DFT results

Crystal; Space group; System; Functional; Unit-cell edge length a [Å]; b [Å]; Lattice parameter c [Å]; ⟨d_NN⟩ at the dopant site [Å]; ΔV_atom/V_atom [%]
monoclinic Sr2MnZnO2S2; Cm, no. 8; mercury incorporated on the zinc sublattice, 1 in 4; r²SCAN; 6.858; 3.965; 11.65; 2.171; 1.659